When ordered Ge1.5Si1.5N4 in Pm, monoclinic (-1% uniaxial strain along [001]) is calculated with GGA-PBEsol, the lattice constant a is 7.863 Å, the lattice constant b is 3.010 Å, the lattice constant c is 7.779 Å, the density is 4.279 g/cm³, the mean distance to the nearest neighbour is 1.767 Å and the shortest distance from Ge to its first shell of neighbours is 1.817 Å.

We ran TPSS on Mg3FeF8 in Cmmm, orthorhombic and found that its net magnetic moment is 0.33 μB per atom.